DFT results

1. 180° DW on (100) in o-ZrO₂ (Pca21), with the tetragonal pattern reversed and the polar layers in register, strained across the polar axis by -3% along a and 0% along b: r2SCAN+rVV10 (remark: not checked against measurements) domain wall formation energy per unit area 167.2 mJ/m², Eb for moving the whole wall by one step via oxygen crossing the cation plane 34.4 mJ/m², field that removes the barrier for the whole wall to move at 0 K (with oxygen crossing the cation plane) 3.7 MV/cm, change in polarization across the wall, with oxygen crossing the cation plane 131.9 μC/cm2, wall-normal expansion -6 pm
2. the 180° domain wall on (010) in polar orthorhombic (Pca21) HfO2, with the tetragonal pattern kept and the polar layers in register, at -1% biaxial strain across the polar axis: r2SCAN (remark: not checked against measurements) domain wall formation energy per unit area 434.2 mJ/m², coherent domain-wall motion barrier per step, with O kept in its cation tetrahedron 71.4 mJ/m², polarisation jump ΔP across the wall, oxygen not leaving its cation tetrahedron 110.9 μC/cm2
3. 180° DW on (100) in o-Hf₀.₅Zr₀.₅O₂ (Pca21), with the tetragonal pattern kept and the polar layers shifted by half a cell, cations ordered in planes that alternate along c, at -2% biaxial strain across the polar axis: HSE06 on r2SCAN+rVV10 geometries (remark: not checked against measurements) domain wall formation energy per unit area 468.5 mJ/m², coherent domain-wall motion barrier per step, with O kept in its cation tetrahedron 9.2 mJ/m²